Calculated properties

| compound | space group | method | mean atomic volume [Å3/atom] |
|---|---|---|---|
| manganese dichloride | P42/mnm | r2SCAN+U | 23 |